DFT results

PBE0-D3(BJ) run on gas-phase reaction Mo(NtBu)2(NMe2)2 → Mo(NtBu)2H(NMe2) + MeN=CH2 (remark: not checked against measurements) finished: molar enthalpy of reaction, Δ_rH_m, at 298 K = 162.0 kJ mol⁻¹, molar reaction entropy Δ_rS_m at 298 K and 1 bar = 174 J/(mol K)
HSE06 on r²SCAN geometries run on InGaZnO₄ quenched into the amorphous state at 270 K ps⁻¹, O atom (bonded to 3 In and 1 Zn; 2.98 Å from the defect) at interstitial H (charge -1; as a hydroxyl; nearest metals Zn at 2.6 Å, Zn at 2.7 Å, Zn at 2.8 Å, In at 2.9 Å and In at 3.3 Å) (remark: such values missed their lab check; a learned potential made the glass; metals trap two of the electrons, and in HSE06 such forms are almost never as stable as charge +1; includes a lasting rearrangement of the glass) finished: ¹⁷O C_Q = -1.91 MHz
B3LYP-D4/C-PCM with no outer waters run on aqueous [Mo(OH)₅(H₂O)]⁻ ion, distorted octahedral, triplet finished: shortest bond distance r(Mo–OH) = 1.937 angstrom, Mo–OH bond length (max) = 2.077 angstrom, molybdenum–water bond length = 2.343 angstrom
ωB97M-V//ωB97X-D3(BJ) run on pre-reaction complex of the gas-phase protolysis GeCl₄ + N₂H₄ → GeCl₃NHNH₂ + HCl, singlet (remark: not checked against measurements) finished: relative enthalpy at 298 K (vs. separated reactants) = -36.4 kJ mol⁻¹
RPBE//rev-vdW-DF2 run on surface reaction WOF_ads → WO_ads + F_ads on single-crystal W(110) (remark: this method puts whole depositions too far uphill) finished: reaction energy relative to isolated adsorbed species, without coadsorbate interactions = 1.24 eV
r²SCAN + a Boltzmann size-effect model run on tetragonal LuNi₂Si₂ (#139), (001) top surface, current in that plane and perpendicular to [100], single crystal with fully diffuse surfaces (remark: not checked against measurements; its bulk resistivity comes from a calculation that missed its lab check) finished: thin-film resistivity at 295 K and 5 nm thickness = 32.3 μΩ-cm, thin-film resistivity at 295 K and 10 nm thickness = 26.8 μΩ-cm, thin-film resistivity at 295 K and 20 nm thickness = 23.7 μΩ-cm
HSE06 on r²SCAN+rVV10 geometries run on wurtzite Al₀.₇₅Sc₀.₂₅N with substitutional Ca on 6.25% of cations, charge-compensated by N vacancies on 2.08% of the N sublattice, stress-free, one quasi-random Al33Sc12Ca3N47 cell, uniform polarization reversal through the layered hexagonal structure finished: theoretical electronic band gap (at the transition state) = 2.32 eV
DFT-HSE06 run on Zr2Ni12P7 (P-6), r2SCAN structure finished: ρ₀λ product along a (constant mean free path approximation) = 56.8 ×10⁻¹⁶ Ω m², resistivity–mean free path product for transport along c, constant-λ approximation = 22.1 ×10⁻¹⁶ Ω m², product of bulk resistivity and electron mean free path ρ0λ (constant λ, conductivity averaged over directions) = 37.3 ×10⁻¹⁶ Ω m²
r²SCAN-D4/SMD//B3LYP-D4 run on wet-etch step in which aqueous OH⁻ breaks the Si-O bond of the SiO₂ cluster model SiF₃-OSiF₃, 3 further explicit waters, etchant at 1 mol/L, associative path (remark: this method missed its lab check; no saddle was found, so a constrained structure stands in for it; in ωB97M-V/SMD it lies below a neighboring minimum, so is no barrier from that side) finished: Gibbs free energy change at 25 °C from the separated reactants to transition state 1 (Si-O bond-forming step) = 28.4 kJ mol⁻¹
LAK on r²SCAN geometries run on amorphous In-Ga-Zn-O (In:Ga:Zn = 3:1:1), In atom (neighbours O at 2.13, 2.16, 2.24, 2.26 and 2.28 Å; H at 1.84 Å; nearest metal Ga at 3.01 Å; 1.84 Å from the defect) at an O vacancy holding one H (charge 0; as H on metal; the missing O was bonded to 3 In; nearest metals In at 2.0 Å, In at 2.1 Å, In at 2.1 Å, Ga at 3.5 Å and In at 3.8 Å) (remark: not checked against measurements; a learned potential made the glass; it may ionize in a larger cell; the isotropic part lacks core polarization; this form is never the stable one in HSE06) finished: ¹¹⁵In Fermi contact hyperfine coupling = 126 MHz, smallest-magnitude eigenvalue of the In-115 hyperfine matrix = 115 MHz, ¹¹⁵In hyperfine interaction along the principal axis of second-strongest coupling = 117 MHz, strongest principal hyperfine coupling to the indium-115 nucleus = 146 MHz
DFT-HSE06 run on diamond cubic Si (Fd-3m), Sn on Si's site next to interstitial N, charge 0, spin 1/2, about Cs symmetry, nucleus: Si with 1 N at 1.73 Å and 3 Si at 2.29 to 2.65 Å, with the most spin (remark: sensitive to the k-mesh; the isotropic part lacks core polarization) finished: ²⁹Si A-tensor principal component of least magnitude = -145 MHz, ²⁹Si hyperfine parameter A2 (principal values ordered by magnitude) = -145 MHz, largest-magnitude principal component of A(²⁹Si) = -274 MHz
HSE06 on r²SCAN geometries run on amorphous In-Ga-Zn-O (In:Ga:Zn = 2:1:1), O atom (bonded to 2 In, 1 Ga and 1 Zn; 2.94 Å from the defect) at an O vacancy (charge 0; the missing O was bonded to 1 In, 1 Ga and 1 Zn; nearest metals Ga at 1.4 Å, In at 1.8 Å, Zn at 2.0 Å, In at 3.6 Å and In at 3.8 Å) (remark: such values missed their lab check; a learned potential made the glass) finished: ¹⁷O C_Q = 0.94 MHz
DFT-PBEsol run on bcc Mo asymmetric Σ27 35.4° (1 4̄ 1)/(1̄1 4̄ 5) grain boundary with interstitial O, site ranked 36 of 87 from the most stable by a learned potential, 0.79 solute atoms per nm² (remark: not checked against measurements) finished: binding energy relative to the solute's most stable bulk Mo site, negative when bound = -1.40 eV
RPBE//rev-vdW-DF2 run on the reaction SiHN(C(CH3)(NCH3))(CH3)* → SiN(C(CH3)(NCH3))(CH3)* + H* on Co/Si-terminated CoSi(100) (remark: not checked against measurements) finished: reaction energy relative to isolated adsorbed species, without coadsorbate interactions = 0.37 eV
r²SCAN ΔSCF on r²SCAN+rVV10 geometries run on bare, unpassivated NiSi(010) (space group No. 62, Pnma setting, b shortest), surface Ni atom (bonded to H and 4 Si, and to Si of the adsorbate; 0.1 Å above the adsorbate-free surface's top heavy atom) beside reacted trisilylamine (split into H7NSi3 (on Ni and Si), H (on Si) and H (on Ni)), coverage 0.89 per nm² (remark: its lab check passed, but had no case like this; the thin slab distorts; the surface is metastable, as it has a lower form; its calibration, in a metal, may not carry over; other products may be lower) finished: EB(Ni 2p3/2) (EF = 0, calibrated to one experimental line) = 853.24 eV
a collision-limit estimate on ωB97M(2)//PBE0-D3(BJ) run on gas-phase reaction Nb(tBu)Cl4 → NbCl4 + tBu (remark: not checked against measurements) finished: log10 k∞ (s⁻¹), upper bound, 200 °C = 5.7, log10 k∞ (s⁻¹), upper bound, 300 °C = 8.1, log10 k∞ (s⁻¹), upper bound, 400 °C = 9.8
HSE06 + transition-state theory with a kT/h prefactor run on N dangling bond (backed by two Si) near the interface of Si₃N₄ on Si(001), 0.0 Å into the Si from interface 2, total charge +1, reaction: among the atoms of N-H + H in a bond of the channel, a step that breaks Si-H and Si-H and forms Si-Si and N-H (remark: one path at one site in one model; a more direct path may be much lower; this method missed its lab check) finished: log10(k_reverse [s⁻¹]) at 125 °C, incl. ZPE = -13.9, log10(k_reverse [s⁻¹]) at 400 °C, incl. ZPE = -2.7
RPBE//PBE0-D3(BJ) run on the gas-phase reaction Ru(CH2CHCH2)2(cod) → Ru(cyclo[CH2CH2CHCHCH2CHCHCH])(CH2CHCH2) + CH3CHCH2, cod: 1,5-cyclooctadiene (remark: the same calculation in ωB97M-V missed its lab check on main-group barriers) finished: one-step enthalpy of activation, 298 K = 228.5 kJ mol⁻¹
HSE06 on r²SCAN geometries run on amorphous In2O3, In atom (bonded to 5 O and 1 H; to 6 O without the defect; 2.00 Å from the defect) at an O vacancy holding two H (charge +2; as one H on metal and a hydroxyl; the missing O was bonded to 4 In; nearest metals In at 1.9 Å, In at 2.2 Å, In at 2.3 Å, In at 2.5 Å and In at 3.7 Å) (remark: such values missed their lab check, which had only other elements; a learned potential made the glass) finished: nuclear quadrupole interaction constant C_Q(¹¹⁵In) = 227 MHz
transition-state theory on rev-vdW-DF2//r²SCAN+rVV10 run on clean (100) surface of TiN, reaction MoCp2H2 → MoH2(C5H5)* + C5H5* (MoCp2H2 = bis(cyclopentadienyl)dihydridomolybdenum), 1.16 nm² cell, gas at 10 Pa (remark: this method missed its lab check on sticking probabilities; a higher saddle may lie on the way; crowded by its periodic images; the adsorbed molecule has a nearly broken bond) finished: Ea(from adsorbed state, 250 °C) in the Arrhenius rate law = 0.13 eV, decadic logarithm of the rate coefficient in s⁻¹ for reaction out of the adsorbed state at 250 °C = 11.9, log10 of the one-way (forward) rate per site in s⁻¹ at 250 °C, with no reverse reaction = 4.2
transition-state theory on ωB97M-V//r²SCAN+rVV10 run on amorphous SiO₂ with 4.1 OH/nm², reaction O-H* + Ru(acac)2(CO)2 → O-Ru(acac)(CO)2* + Hacac (Ru(acac)2(CO)2 = bis(acetylacetonato)dicarbonylruthenium) at a full inhibitor layer of (dimethylamino)trimethylsilane (bound by SiMe3(NMe2) + H* → SiC3H9* + C2H7N; 2.8 per nm²), less one molecule per cell,, 1.45 nm² cell, gas at 10 Pa (remark: not checked against measurements; crowded by its periodic images; from a constrained structure, not a true saddle; one patch of a glass that a learned potential made; the slab has a lower form; the top may be a constrained point on the way into the layer; with estimated vibrations) finished: Ea(from adsorbed state, 250 °C) in the Arrhenius rate law = 1.36 eV, decadic logarithm of the rate coefficient in s⁻¹ for reaction out of the adsorbed state at 250 °C = -2.1
harmonic transition-state theory on rev-vdW-DF2 run on the reaction SiIN(CH3)2* → SiN(CH3)2* + I* on Si-terminated C49-TiSi2(021) (axes a < c < b) (remark: this method missed its lab check on barriers) finished: 200 °C forward rate constant, log10(k/s⁻¹) = 10.9, 300 °C forward rate constant, log10(k/s⁻¹) = 11.5, 400 °C forward rate constant, log10(k/s⁻¹) = 11.9, log10 kb (s⁻¹ per site, unit coverages) at 300 °C = 4.3
DFT-PBEsol run on cubic Al₃Zr (#221), vacancy-mediated Zr self-diffusion jump, 4.09 Å jump with fractional vector 1, 0, 0 (remark: not checked against measurements; may depend on the cell's size; another atom leaves its site on the way) finished: forward hop barrier = 5.46 eV
DD-PBE0 on r²SCAN geometries run on Ni atom inserted into amorphous Al₂O₃, charge +3, Fermi level at mid-gap, mean over cells' lowest sites (remark: not checked against measurements; a learned potential made the glass; charge or spin leaves the guest in some cells; the glass settled further in some cells; this method may prefer other sites) finished: solution energy relative to a free nickel atom = -0.61 eV